Computed values

At the DFT-LDA level, Zr2Co3Ni in No. 166 (biaxial ε_∥ = -0.75%, (10-10) plane) shows a D(E) averaged from about 0.2 eV below to about 0.2 eV above E_F of 1.235 states/eV per atom.